Task: estimate the DFT-r2SCAN result for Ti2CS MAX phase.
Answer: density of states N(E) averaged over approximately EF ± 0.4 eV 0.305 states/eV per atom

Q: What does DFT (LDA) give for Sn8Se3S5 (Cm) (remark: doubtful: it includes the strain energy of another functional's geometry)?
A: The excess enthalpy over a mechanical mixture of Pnma SnS and Pnma SnSe is 8.506 meV/atom.

Q: What does PBE+D3(BJ) give for PdTa2S4Se2 (Cm)?
A: The density of states N(E) averaged over approximately EF ± 0.4 eV is 0.179 states/eV per atom.

Q: What does DFT-PBE give for the (110) face of Hf2 Ni1 Ru1 (#123) (6.8 Å thick film)?
A: The work function φ is 4.1 eV.

Q: What does DFT-PBE give for Al1 C1 Cr1 Nb1 (#186)?
A: The density of states N(E) averaged over approximately EF ± 0.4 eV is 0.579 states/eV per atom.

Q: What does rev-vdW-DF2 give for the (001) face of In1 N3 Sc2 (#71) (19.4 Å thick film)?
A: The EA is 3.6 eV.

Q: What does DFT-PBE give for Al2 Be1 Ni3 (#65)?
A: The unit-cell parameter a is 4.016 Å, the lattice parameter b is 12.01 Å and the length of lattice vector c is 2.772 Å.

Q: What does DFT-PBE give for Al5 As10 B2 Ga3 (#160)?
A: The enthalpy of formation is -0.1 eV per atom.

Task: estimate the DFT-PBEsol result for TaVNb2O10 (Cm).
Answer: cell volume per atom 13 A^3/atom

Task: estimate the rSCAN result for a neutral Al-site vacancy (V(Al)) (next to 1 As and 3 Sb) in Al2 As1 Ga2 P1 Sb2 (#6) (supercell size: 32 atoms, reference: pure elements) (remark: doubtful: it includes the strain energy of another functional's geometry).
Answer: defect formation enthalpy ΔHf 2.4 eV

Task: estimate the r²SCAN+rVV10 result for a substitutional P impurity at the Se site (P(Se)) (site 1 of 3) in Mo1 Se3 Ta1 Te1 (#156) (1 out of 12) (remark: doubtful: it includes the strain energy of another functional's geometry).
Answer: substitutional energy 1.1 eV

Q: What does DFT-r2SCAN give for Ba1 H3 N1 O6 Sr1 (#174)?
A: The effective mass of electrons is 2.96 m0.